optB86b-vdW on r2SCAN geometries gives sodium at the nickel position in NiSi₂ (nickel silicide) in No. 225 (rich limits set by the pure elements or spontaneous vacancies, ignoring other compounds) (remark: not checked against measurements) a solution energy of Na under Ni-rich conditions, relative to bulk Na of 5.65 eV and a solution energy of Na under Si-rich conditions, relative to bulk Na of 4.66 eV.
optB86b-vdW on r2SCAN geometries gives bismuth at the titanium position in TiSi₂ (titanium silicide) in No. 63 (rich limits set by the pure elements or spontaneous vacancies, ignoring other compounds) (remark: not checked against measurements) a solution energy of Bi under Ti-rich conditions, relative to bulk Bi of 6.93 eV and a solution energy of Bi under Si-rich conditions, relative to bulk Bi of 5.23 eV.
RPBE on r2SCAN geometries predicts that Sb on Nb's site in Nb in Im-3m (remark: not checked against measurements) has an E_sol(Sb) vs. bulk Sb of -0.84 eV.
RPBE on r2SCAN geometries gives rhenium at the gold position in intermetallic AuAl₂ in No. 225 (rich limits set by the pure elements or spontaneous vacancies, ignoring other compounds) (remark: not checked against measurements) a solution energy of Re under Au-rich conditions, relative to bulk Re of 1.77 eV and a solution energy of Re under Al-rich conditions, relative to bulk Re of 0.52 eV.
HSE06 on r2SCAN geometries predicts that an Mn atom inserted into amorphous Si₃N₄ (charge 0, mean over cells' lowest sites) (remark: not checked against measurements; a learned potential made the glass; the guest binds to a flaw of the glass in some cells; this method may prefer other sites) has an E_sol (ref. free Mn atom) of -2.63 eV.
RPBE on r2SCAN geometries predicts that lanthanum at the aluminum position in intermetallic IrAl in No. 221 (remark: not checked against measurements) has a dissolution energy of La with elemental bulk La and Al as reference states of 3.89 eV.
optB86b-vdW on r2SCAN geometries predicts that Mn on Mo's site in Mo3Al in Pm-3n (remark: not checked against measurements) has a dissolution energy of Mn with elemental bulk Mn and Mo as reference states of 0.58 eV.
DFT-r2SCAN predicts that an added Ir atom in borophosphosilicate glass, 3 B + 2 P per 14 Si (charge +3, Fermi level at mid-gap, mean over cells' lowest sites) (remark: not checked against measurements; the glass is a bond-switching model) has an E_sol vs. bulk Ir of 10.37 eV and an E_sol (ref. free Ir atom) of 3.27 eV.
PBEsol on r2SCAN geometries predicts that Ga on C's site in Ti3SiC2 in P63/mmc (remark: not checked against measurements) has a Ga impurity formation energy, referenced to bulk Ga and diamond of 4.42 eV.
PBEsol on r2SCAN geometries predicts that yttrium at the vanadium position in VN (vanadium nitride) in No. 187 (rich limits set by the pure elements or spontaneous vacancies, ignoring other compounds) (remark: not checked against measurements; a structure wasn't relaxed in its final electronic state) has a solution energy of Y under V-rich conditions, relative to bulk Y of 3.87 eV and a solution energy of Y under N-rich conditions, relative to bulk Y of 1.11 eV.
PBEsol on rescaled r2SCAN geometries predicts that Ar at a vacancy trap on the Ni sublattice of Ni₂Si (nickel silicide) in No. 62 (the lowest of the inequivalent Ni sites, Ar next to 10 Ni and 6 Si, including the vacancy's formation, Ar taken from Ar gas, removed Ni referred to the pure element) (remark: not checked against measurements) has a dissolution energy neglecting zero-point vibrations of 8.74 eV and a ΔE_sol (with r2SCAN ZPE correction) of 8.78 eV.
r2SCAN+rVV10 on r2SCAN geometries predicts that an interstitial Sn solute atom in amorphous Si:H with c_H = 10 at.% (charge +2, Fermi level at mid-gap, mean over cells' lowest sites) (remark: not checked against measurements; a learned potential made the glass; the glass settled further in some cells) has an E_sol vs. bulk Sn of 0.88 eV and an E_sol (ref. free Sn atom) of -2.51 eV.
optB86b-vdW on r2SCAN geometries predicts that an interstitial vanadium atom in TaC (tantalum carbide) in No. 225 (remark: not checked against measurements) has an E_sol(V) vs. bulk V of 7.64 eV.
DFT-r2SCAN predicts that F trapped at a vacancy of C in ZrC in Fm-3m (F next to 6 Zr, including the vacancy's formation, F taken from HF with release of H2, removed C referred to the pure element) (remark: not checked against measurements) has a dissolution energy neglecting zero-point vibrations of -1.20 eV and a heat of solution with zero-point correction of -1.27 eV.
optB86b-vdW on r2SCAN geometries predicts that platinum at the boron position in TiB₂ (titanium boride) in No. 191 (remark: not checked against measurements; may not be converged with the cell's size) has a dissolution energy of Pt with elemental bulk Pt and B as reference states of 5.58 eV.
optB86b-vdW on r2SCAN geometries predicts that tantalum at the zirconium position in ZrSi₂ (zirconium silicide) in No. 63 (remark: not checked against measurements) has a dissolution energy of Ta with elemental bulk Ta and Zr as reference states of 1.35 eV.
PBEsol on r2SCAN geometries predicts that germanium at the aluminum position in intermetallic Ni₂Al₃ in No. 164 (the lowest of the inequivalent sites, rich limits set by the pure elements or spontaneous vacancies, ignoring other compounds) (remark: not checked against measurements) has a solution energy of Ge under Ni-rich conditions, relative to bulk Ge of -0.75 eV and a solution energy of Ge under Al-rich conditions, relative to bulk Ge of 0.28 eV.
PBEsol on r2SCAN geometries predicts that indium at the hafnium position in HfN (hafnium nitride) in No. 225 (remark: not checked against measurements) has a dissolution energy of In with elemental bulk In and Hf as reference states of 5.34 eV.
HSE06 on r2SCAN geometries predicts that an interstitial cobalt impurity in amorphous hydrogenated carbon (a-C:H, 36% H) (charge -1, Fermi level at mid-gap, mean over cells' lowest sites) (remark: not checked against measurements; the glass is a bond-switching model; the glass settled further in some cells; an electronic state is unsure) has an E_sol (ref. free Co atom) of -1.00 eV.
PBEsol on r2SCAN geometries gives nickel at the tantalum position in TaN (tantalum nitride) in No. 189 (the lowest of the inequivalent sites) (remark: not checked against measurements; may not be converged with the cell's size) a dissolution energy of Ni with elemental bulk Ni and Ta as reference states of 3.56 eV.
DFT-r2SCAN gives an Co atom inserted into amorphous Y₂Si₂O₇ (charge -1, Fermi level at mid-gap, mean over cells' lowest sites) (remark: not checked against measurements; a learned potential made the glass; the glass settled further in some cells) an E_sol vs. bulk Co of 3.71 eV and an E_sol (ref. free Co atom) of -0.91 eV.
DFT-r2SCAN gives bismuth at the tantalum position in Ta₅N₆ (tantalum nitride) in No. 193 (the lowest of the inequivalent sites) (remark: not checked against measurements; the ideal crystal is unstable in this method) a dissolution energy of Bi with elemental bulk Bi and Ta as reference states of 6.86 eV.
optB86b-vdW on r2SCAN geometries predicts that Mn on Mo's site in MoP in P-6m2 (remark: not checked against measurements) has a dissolution energy of Mn with elemental bulk Mn and Mo as reference states of 0.89 eV.
r2SCAN+rVV10 on r2SCAN geometries gives an extra La atom in amorphous In2O3 (charge +3, Fermi level at mid-gap, mean over cells' lowest sites) (remark: not checked against measurements; a learned potential made the glass) an E_sol vs. bulk La of -8.74 eV and an E_sol (ref. free La atom) of -12.95 eV.